Calculated properties

| compound | system | functional | remark | solute binding energy relative to a substitutional site in bulk Mo, negative if bound [eV] |
|---|---|---|---|---|
| Mo (bcc) grain boundary (Σ3, twist, (110) plane) with Nb solute | solute at the Mo site with the most free volume, 1 atom per 0.84 nm² | r2SCAN meta-GGA | this method missed its lab check | 0.06 |